- hydroxylated α-Al$_2$O$_3$(0001) (15.3 bridging OH per nm²) with adsorbed WCl$_5$, 0.73 intact molecules per nm²: r2SCAN+rVV10 (remark: at best metastable, as a reacted form is lower in r2SCAN+rVV10; a bond of the surface opens) shortest W(adsorbate)-O(surface) bond length 2.02 Å, minimum H-bond length, surface O-H···Cl (H···acceptor distance) 2.17 Å, largest change in W–Cl bond distance upon adsorption 0.123 Å
- adsorbed WF$_6$ on clean Cu$_2$O(111), 0.81 intact molecules per nm²: r2SCAN+rVV10 shortest W(adsorbate)-O(surface) bond length 1.92 Å, shortest F(adsorbate)-Cu(surface) bond length 1.88 Å, largest change in W–F bond distance upon adsorption 0.268 Å